Calculations on the (001) facet of WLi2O4-IV in C2/c (film thickness 12.5 Å) with r2SCAN yield a theoretical smallest direct gap of 4.378 eV.
Calculations on a (110)-oriented film of ScRbCs2F6 (ca. 13 Å thick, in the ordered crystal's own setting, outermost F sites occupied by Cl) with PBEsol yield a theoretical smallest direct gap of 3.523 eV.